DFT results

1. Ni7Li4O14 (space group P-1): r2SCAN+U average Bader charge of Li 0.91 e, average Bader charge of Ni 1.49 e, average Bader charge of O -1.00 e
2. C14H28CoN2O12 (space group P-1): r2SCAN+U+rVV10 average Bader charge of N -1.34 e, average Bader charge of H 0.40 e, average Bader charge of Co 1.44 e, average Bader charge of C 0.39 e, average Bader charge of O -1.28 e
3. AgPt3Mg4 (space group R-3m): DFT-r2SCAN average Bader charge of Mg 1.62 e, average Bader charge of Pt -1.89 e, average Bader charge of Ag -0.80 e
4. Ga2InNi2 (space group P-3m1): DFT-r2SCAN average Bader charge of Ni -0.46 e, average Bader charge of In 0.47 e, average Bader charge of Ga 0.23 e
5. C18H18BNO (space group P-1): r2SCAN+rVV10 average Bader charge of C -0.01 e, average Bader charge of H 0.04 e, average Bader charge of B 2.02 e, average Bader charge of O -1.16 e, average Bader charge of N -1.53 e
6. ScCu2As2 (space group P-3m1): DFT-r2SCAN average Bader charge of Sc 1.64 e, average Bader charge of Cu 0.23 e, average Bader charge of As -1.05 e
7. LaAgI4O12 (space group Cc): r2SCAN+rVV10 average Bader charge of Ag 0.75 e, average Bader charge of La 2.31 e, average Bader charge of I 2.70 e, average Bader charge of O -1.16 e
8. Cd3ZnTe4 (space group I-42m): r2SCAN+rVV10 average Bader charge of Cd 0.60 e, average Bader charge of Zn 0.61 e, average Bader charge of Te -0.60 e
9. AlGaCu (space group F-43m): DFT-r2SCAN average Bader charge of Cu -1.61 e, average Bader charge of Ga -0.04 e, average Bader charge of Al 1.65 e
10. Tc2Li3O6 (space group C2/m): DFT-r2SCAN average Bader charge of Li 0.90 e, average Bader charge of Tc 2.08 e, average Bader charge of O -1.14 e
11. Fe12Mn17 (space group I-43m): DFT-r2SCAN average Bader charge of Mn 0.24 e, average Bader charge of Fe -0.35 e
12. C18H9Cl3N6O3 (space group P-1): r2SCAN+rVV10 average Bader charge of C 0.61 e, average Bader charge of H 0.11 e, average Bader charge of O -1.19 e, average Bader charge of N -1.28 e, average Bader charge of Cl -0.23 e
13. NiCeSi2 (space group Cmcm): DFT-r2SCAN average Bader charge of Ce 1.47 e, average Bader charge of Ni -0.84 e, average Bader charge of Si -0.32 e
14. CuEuOSe (space group P4/nmm): DFT-r2SCAN average Bader charge of Eu 1.88 e, average Bader charge of Cu 0.39 e, average Bader charge of O -1.33 e, average Bader charge of Se -0.94 e
15. C20H20N2O8Zn (space group P-1): r2SCAN+rVV10 average Bader charge of N -1.33 e, average Bader charge of H 0.19 e, average Bader charge of Zn 1.39 e, average Bader charge of C 0.37 e, average Bader charge of O -1.24 e
16. GaCu3Te4 (space group Pmn21): r2SCAN+rVV10 average Bader charge of Cu 0.21 e, average Bader charge of Ga 0.64 e, average Bader charge of Te -0.32 e